Calculated properties

trigonal Ba₃LaH₉ [P3m1], neutral point defect V_La | r2SCAN | net moment change per monovacancy (ΔM_vac): 1 Bohr magnetons
Sr2CoRuO6 [P4/mbm], neutral O vacancy | r2SCAN | net moment change per monovacancy (ΔM_vac): -0.23 Bohr magnetons
trigonal CoGeTeO₆ [P312], neutral point defect V_O | r2SCAN | net moment change per monovacancy (ΔM_vac): 0.00 Bohr magnetons
LiCrSi2O6 [P21/c], neutral O vacancy | r2SCAN+U | net moment change per monovacancy (ΔM_vac): 0.00 Bohr magnetons
Rb3Ac2AuS4 [R-3m], neutral S vacancy | r2SCAN | net moment change per monovacancy (ΔM_vac): 0.00 Bohr magnetons
orthorhombic Na₄CuAgSb₂ [Pmma], neutral point defect V_Ag | r2SCAN+rVV10 | net moment change per monovacancy (ΔM_vac): 0.98 Bohr magnetons
YBiSe3 [R3m], neutral Bi vacancy | r2SCAN+rVV10 | net moment change per monovacancy (ΔM_vac): 0.00 Bohr magnetons
monoclinic AgGeSiP₃ [Cm], neutral point defect V_Ag | r2SCAN | net moment change per monovacancy (ΔM_vac): 0.00 Bohr magnetons